Calculated properties

* rhombohedral CsRb₂Ag₃AsP (R3m): DFT (PBEsol) shear modulus (VRH average) 11.40 GPa, VRH-averaged elastic modulus E 29.63 GPa, highest phonon frequency at q = 0 for the cell used in the calculation 307.1 cm^-1, mixing energy relative to CsRb₂Ag₃As₂ and CsRb₂Ag₃P₂ in the R-3m structure 0.815 meV/atom, Poisson's ratio (Hill) 0.300, polycrystalline longitudinal elastic wave velocity vl 2.755 km/s